Simulation summary

hcp Co, at 10 GPa / GGA-PBEsol / volume strain ε_V: -3.603 %